Simulation summary

Task: estimate the HSE06 hybrid DFT result for Zr<sub>3</sub>Ni (P4/mmm).
Answer: c<sub>13</sub> 90.76 GPa, c<sub>33</sub> 151.3 GPa, c<sub>44</sub> 49.29 GPa, isotropic Poisson ratio (VRH) 0.328, polycrystalline longitudinal sound velocity 4.992 km/s and S-wave velocity of the polycrystalline material 2.528 km/s

Task: estimate the DFT (PBEsol) result for AgLi<sub>2</sub>PS<sub>4</sub> (I-42m).
Answer: c<sub>13</sub> 34.70 GPa, c<sub>33</sub> 47.32 GPa, c<sub>44</sub> 14.81 GPa, isotropic Poisson ratio (VRH) 0.350, polycrystalline longitudinal sound velocity 4.541 km/s and S-wave velocity of the polycrystalline material 2.180 km/s

Q: What does DFT (PBEsol) give for Sr<sub>3</sub>Al<sub>2</sub>O<sub>6</sub> (I4/mmm)?
A: The c<sub>13</sub> is 63.07 GPa, the c<sub>33</sub> is 237.7 GPa, the c<sub>44</sub> is 71.15 GPa, the isotropic Poisson ratio (VRH) is 0.262, the polycrystalline longitudinal sound velocity is 6.878 km/s and the S-wave velocity of the polycrystalline material is 3.904 km/s.

Task: estimate the DFT (PBEsol) result for Au<sub>2</sub>NiSn (P4/mmm).
Answer: c<sub>13</sub> 133.6 GPa, c<sub>33</sub> 179.3 GPa, c<sub>44</sub> 24.57 GPa, free-carrier plasma energy averaged over all directions 5.752 eV, ω<sub>p</sub> (basal plane) 5.876 eV and intraband plasma frequency ω<sub>p</sub> (E ∥ c) 5.496 eV